DFT results

r2SCAN+SOC gives Ba$_2$BiSbS$_5$ in Cmc2$_1$ (remark: The undoped crystal's own electrons and holes change the coefficient by 10 μV/K or more up to 10²⁰ per cm³ at 300 K, up to 10²⁰ at 600 K and up to 10²⁰ at 900 K, and the second set's often at heavier doping and lower temperature too. Those values hang on the gap, and on giving electrons and holes the same relaxation time. r2SCAN can close a real gap. HSE06 gives these bands a gap of 0.22 eV) a S (undoped, 300 K) of 25 uV/K, a S (undoped, 600 K) of 26 uV/K and a S (undoped, 900 K) of 27 uV/K.

r2SCAN+rVV10 gives SrBi2Se4 in R-3m (at 300 K) a median speed of the phonons responsible for heat conduction along the hardest heat-flow direction of 0.85 km s⁻¹ and a median lifetime of heat-carrying phonons along the direction of lowest thermal conductivity of 50 ps.

r2SCAN+U predicts that SrMgV(PO$_4$)$_2$ in P$\bar{1}$ has a mean force-constant self-term for Sr of 101 N/m, a mean force-constant self-term for Mg of 161 N/m, a mean force-constant self-term for V of 253 N/m, a mean force-constant self-term for P of 1010 N/m and a mean force-constant self-term for O of 338 N/m.

r²SCAN gives AlSnO(BO$_3$) in Pnma a strongest IR peak position of 1244 cm-1, an I$_{IR}$ of the strongest band of 1770 km/mol, a total infrared intensity of 6726 km/mol and a highest infrared-active longitudinal optical mode frequency of 1355 cm-1.

r²SCAN predicts that BaSiN$_2$ in Cmce (at a temperature of 600 K) has a lattice thermal conductivity (κ$_l$) along [100] of 5.4 W m-1 K-1, a κ$_{ph}$ ∥ b of 2.0 W m-1 K-1 and a κ$_L$ along c of 5.0 W m-1 K-1.

r2SCAN+SOC gives Cu$_3$TaTe$_3$Se in R3m (remark: The undoped crystal's own electrons and holes change the coefficient by 10 μV/K or more up to 10¹⁸ per cm³ at 900 K, and the second set's often at heavier doping and lower temperature too. Those values hang on the gap, and on giving electrons and holes the same relaxation time. r2SCAN usually makes a gap too narrow. HSE06 gives these bands a gap of 1.60 eV) a number density of carriers of each sign without doping at 600 K of 1.1e+15 cm^-3 and a number density of carriers of each sign without doping at 900 K of 1.1e+17 cm^-3.

r²SCAN gives Cu2CdSiS4 in Pmn21 a C11 of 125 GPa, a C12 of 63.0 GPa, a C13 of 55.1 GPa, a C22 of 116 GPa, a C23 of 49.7 GPa and a C33 of 151 GPa.

r²SCAN gives CuMnIn$_4$S$_8$ in R3m (at a temperature of 600 K) a frequency below which phonons contribute 50% of κ$_L$ of 36 cm-1 and a frequency below which phonons contribute 90% of κ$_L$ of 95 cm-1.